Calculated properties

Task: estimate the r²SCAN+rVV10 result for Hf2 S6 Ti1 (P3̄1m).
Answer: incompressibility 41 GPa